Calculated properties

monoclinic Mg5O6V (C2/m, No. 12) / vdW-DF2 (remark: doubtful) / directional harmonic mean hole mass ⟨1/mh*⟩⁻¹ 6.203 m_e
rhombohedral CuSr2Zn (R3m, No. 160) / r2SCAN+D3(BJ) (remark: without LO-TO splitting) / ω_max(Γ) 174 cm⁻¹
rhombohedral FeNb3Ti2 (R-3m, No. 166) / PBEsol / bulk modulus K 167 GPa
orthorhombic copper germanium telluride (Imm2, No. 44), biaxially strained by +2% in the (010) plane, cell otherwise fixed / r2SCAN / average nearest-neighbor distance 2.602 Å / minimum distance from Cu to its nearest neighbors 2.594 Å / longest center-to-vertex distance in the Cu coordination polyhedron 2.601 Å
orthorhombic Li2Rb2Te4Zr (C222, No. 21) / PBEsol / directional harmonic mean hole mass ⟨1/mh*⟩⁻¹ 0.619 m_e / G_VRH 8.16 GPa / polycrystalline Young's modulus (Hill) 20.58 GPa / polycrystalline Poisson's ratio ν (Hill average) 0.260 / polycrystalline P-wave velocity 2.448 km s⁻¹ / vt (polycrystal) 1.394 km s⁻¹
tetragonal As2BiGa4P (I-4, No. 82) / r2SCAN / average electron effective mass 0.03 m_e
rhombohedral H6IrLa (R-3m, No. 166) / r2SCAN+D3(BJ) (remark: without LO-TO splitting) / ω_max(Γ) 2165 cm⁻¹
rhombohedral Cu3IrMg2 (R-3m, No. 166) / HSE06 / average volume per atom 14.8 Å^3/atom
SrCu3Ag2 (P6/mmm) / PBEsol / G_VRH 34.49 GPa / polycrystalline Young's modulus (Hill) 91.51 GPa / single-crystal elastic constant C11 120.8 GPa / single-crystal elastic constant C12 61.52 GPa / single-crystal elastic constant C13 66.67 GPa / single-crystal elastic constant C33 171.2 GPa
trigonal Se2Sn3Te4 (P-3m1, No. 164), cell parameters taken from Zr3Se2Te4 / HSE03 / D(E) averaged from about 0.2 eV below to about 0.2 eV above EF 0.406 states/eV per atom
rhombohedral Ca2CuZn3 (R-3m, No. 166) / TPSS / D(E) averaged from about 0.2 eV below to about 0.2 eV above EF 0.544 states/eV per atom
orthorhombic Ba2CaF6 (Immm, No. 71) / r2SCAN / average electron effective mass 0.53 m_e